We ran r²SCAN+rVV10 on KAlH₄P₄O₁₄ (P1̄, triclinic) and found that its field gradient Vzz (K) is -3.56 ×10²¹ V/m², its field gradient's asymmetry (K) is 0.34, its quadrupole coupling size (K) is 5.19 MHz, its highest NQR line (K) is 2.64 MHz, its field gradient Vzz (Al) is 0.58 ×10²¹ V/m² and its field gradient's asymmetry (Al) is 0.37.